Formula, System, Functional, Remark, Result
"near-interfacial V_O in an amorphous Al2O3/In3GaZn2O8 bilayer, both layers amorphous", "a-In3GaZn2O8 side, 4.2 Å from interface 2, site with 3 In nearest neighbors", HSE06 hybrid DFT, one site in one model; one charge is only metastable; the defect moves or rebonds away from this site; not converged with the cell's size; a lower structure may be missing; this method missed its lab check; includes rebonding, "vertical transition level relative to the a-In3GaZn2O8 valence band maximum, q = +1 → +2 1.30 eV; offset ΔQ of the potential energy minima in the configuration coordinate diagram, +2/+1 27.0 amu^½ Å"
O interstitial near the amorphous HfO2/amorphous In3GaZn2O8 interface, "0.9 Å into the amorphous HfO2 from interface 1, bonded to 2 Hf + 1 O at charge +1, bonded to 1 Hf + 1 In + 1 Zn at charge -2", HSE06 hybrid DFT, one site in one model; a metastable level; this method missed its lab check; includes rebonding, "vertical transition level relative to the a-In3GaZn2O8 valence band maximum, q = -1 → -2 2.82 eV; Franck-Condon shift in the final state of the -1 → -2 charge transition 1.61 eV; vertical transition level relative to the a-In3GaZn2O8 valence band maximum, q = -2 → -1 -0.05 eV; Franck-Condon shift in the final state of the -2 → -1 charge transition 1.26 eV; offset ΔQ of the potential energy minima in the configuration coordinate diagram, -1/-2 5.8 amu^½ Å"